Task: estimate the PET-OMat-S (machine-learned potential) result for LaCe₇ in Fm3̄m.
Answer: energy of mixing from Ce and La in the Fm-3m structure 43.81 meV/atom, Poisson's ratio (Hill average) 0.137, longitudinal speed of sound in a polycrystal 3.003 km/s, transverse speed of sound in a polycrystal 1.948 km/s and elastic Debye temperature 211.1 K